Calculated properties

With r²SCAN+rVV10, we obtain for CS2 in Cmce (-2.4% biaxial strain in the (001) plane) a volume of 24.9 Å³/atom.
Calculations on In₃S₄ in #12 with DFT-PBEsol (remark: without LO-TO splitting) yield a top optical phonon of 282 cm-1.
Calculations on FeCo2Ni9 in P4/mmm (at 4 GPa) with AM05 yield a net moment of 0.95 μB/atom.
Calculations on BiSbO₂Se in #65 with DFT-PBEsol yield a calculated band gap of 0.00 eV.
Calculations on La₂O₃ in #164 (on the lattice of Pu2O3) with DFT-PBEsol yield an elastic constant C33 of 198.7 GPa, an elastic constant C44 of 93.74 GPa, a Poisson's ratio (Hill average) of 0.361, a longitudinal speed of sound in a polycrystal of 6.151 km/s, a transverse speed of sound in a polycrystal of 2.865 km/s and an elastic Debye temperature of 398.4 K. Experimentally, unstrained La2O3 (P-3m1) has a Debye temperature of 433 K.
With hybrid DFT (HSE06), we obtain for ordered Si₀.₅Ge₀.₅O₂ in #82 a mean electron mass of 0.53 m_e.
With SevenNet-0 (machine-learned potential), we obtain for Co₇RuTa₄ in #10 (+2.4% biaxial strain in the (001) plane, other dimensions held) an energy relative to the unstrained cell of 19.66 meV/atom and a mean in-plane stress, positive in tension of 9.592 GPa.
With hybrid DFT (HSE06), we obtain for Cr₅Nb₃ in #229 (remark: doubtful: it includes the strain energy of another functional's geometry) an energy of formation of 0.75 eV/atom.
Calculations on Ag₂Au₅V in #139 with HSEsol yield a net moment of 0.33 μB/atom.
Calculations on Au₅Mn in #59 (+1.2% biaxial strain in the (100) plane) with DFT-PBEsol yield a volume of 16.6 Å³/atom.
With hybrid DFT (HSE06), we obtain for Hf3TiN2 in Amm2 (-1% biaxial strain in the (001) plane) a density of states within about 0.2 eV of the Fermi level of 0.299 states/eV per atom.
With DFT (LDA), we obtain for Cd2HgTe3 in P3m1 an elastic constant C44 of 12.63 GPa, a Poisson's ratio (Hill average) of 0.355, a longitudinal speed of sound in a polycrystal of 3.120 km/s, a transverse speed of sound in a polycrystal of 1.478 km/s and an elastic Debye temperature of 153.3 K.
Calculations on V₂ZrC₂ in #71 with hybrid DFT (HSE06) yield a volume of 12.1 Å³/atom.
With MACE-MPA-0 (machine-learned potential), we obtain for Sn₃Ni₂CoPd₆ in #12 a shear modulus (Hill average) of 58.80 GPa, a Young's modulus (Hill average) of 155.0 GPa, a Poisson's ratio (Hill average) of 0.318, a longitudinal speed of sound in a polycrystal of 4.593 km/s, a transverse speed of sound in a polycrystal of 2.372 km/s and an elastic Debye temperature of 317.1 K.
Calculations on Pd₆MnNb in #123 with DFT-PBEsol yield an elastic constant C13 of 161.4 GPa, an elastic constant C33 of 293.3 GPa, an elastic constant C44 of 125.2 GPa, a largest spin moment on one atom of 4.053 μB, a Poisson's ratio (Hill average) of 0.302 and a longitudinal speed of sound in a polycrystal of 5.407 km/s.
Calculations on Co₂CaBa₃O₈ in #164 with DFT (LDA) (remark: not the ground state) yield a largest spin moment on one atom of 2.915 μB.
Calculations on ordered YTe₀.₅S₀.₅ in #160 with BEEF-vdW yield a density of states within about 0.2 eV of the Fermi level of 0.200 states/eV per atom, a mean Fermi velocity of 3.125 10⁵ m/s and an energy relative to the P63/mmc structure of 15.65 meV/atom.
Calculations on Zn₄HgSe₂Te₃ in #160 with hybrid DFT (HSE06) yield a density of 6.000 g/cm³, a mean distance to the nearest neighbour of 2.575 Å, a lattice constant a of 4.276 Å, a lattice constant c of 52.59 Å and a mean distance from the Hg site to its 4 nearest neighbours of 2.769 Å.
With PBEsol+U, we obtain for NiGaF5 in Immm a net moment of 0.29 μB/atom.
With DFT (r2SCAN), we obtain for PbGe₄SiN₈ in #82 a volume of 11.9 Å³/atom.
With r²SCAN+rVV10, we obtain for MnTiTe₄ in #12 (at 6 GPa) a longest distance from Ti to its first shell of neighbours of 2.709 Å and a change in volume of -11.94 %.
With hybrid DFT (HSE06), we obtain for PbTiAs2O8 in C2/m (+1.5% biaxial strain in the (010) plane) a calculated band gap of 4.09 eV.
With DFT-PBEsol, we obtain for Hf2CrRh in P4/mmm a net moment of 0.20 μB/atom.
With DFT (r2SCAN), we obtain for Mo₂NbO₆ in #136 (-3% biaxial strain in the (100) plane) a density of states within about 0.4 eV of the Fermi level of 0.347 states/eV per atom, an energy relative to the unstrained cell of 18.26 meV/atom and a mean in-plane stress, positive in tension of -8.276 GPa.